DFT results

Formula & Space group & Case & Functional & Remark & Result & measured \\
\hline
MnZn4S5 & P3m1, no. 156 & biaxially strained by -0.8% in the (11-20) plane & MACE-MPA-0+D3(BJ) (machine-learned potential) & - & volume 19.6 Å3/atom & - \\
hcp Mg & P63/mmc & at 2 GPa & MEAM (force field) & without LO-TO splitting & highest optical phonon frequency at Γ 271 cm-1 & Mg (hcp, P63/mmc) at ambient pressure: highest zone-centre phonon = 7.23 THz, or 241 cm⁻¹ (290 K, Γ3+ mode, from force-constant fit to measured phonon data) \\
GeSiC2 & P-6m2, no. 187 & uniaxial strain ε = -0.5% along [0001] & PBE & - & calculated minimum vertical band gap 1.531 eV & - \\
Pt6HfSi2 & P-6 & at 9 GPa & optB88-vdW & - & DOS within ~0.2 eV of EF 0.191 states/eV per atom & - \\
Cr2WTa3C6 & P3, no. 143 & - & r²SCAN & - & DOS within ~0.4 eV of EF 0.381 states/eV per atom & - \\
MgHg & R-3m, no. 166 & - & SevenNet-l3i5 (machine-learned potential) & doubtful: it relaxed to a cell whose proportions differ from the given one's by over 8% & ΔEf -0.17 eV atom⁻¹ & MgHg (Pm-3m): formation enthalpy = -56.3 kJ/mol (298 K, Knudsen effusion mass spectrometry) \\
HfZrSe4 & R-3m & - & PBEsol & - & volume 21.0 Å3/atom & - \\
NiFe & Fmmm, no. 69 & uniaxial strain ε = +1% along [100] & EAM (force field) & - & strain energy per atom 0.375 meV/atom; longitudinal stress in uniaxial tension (+) or compression (−) 1.076 GPa & - \\
Ta3V3B8 & Cm, no. 8 & biaxially strained by -1.2% in the (001) plane & PBEsol & - & volume 9.2 Å3/atom & - \\
FeGa2Te4 & P-42m, no. 111 & - & PET-OMat-S (machine-learned potential) & not the ground state & ΔEf -0.18 eV atom⁻¹ & - \\
Cs2Tl2Br3F3 & R3m, no. 160 & - & HSE06 & - & calculated energy band gap 2.85 eV & - \\
InTe & Fm-3m, no. 225 & at 0.5 GPa & PBEsol & without LO-TO splitting & highest optical phonon frequency at Γ 93 cm-1 & - \\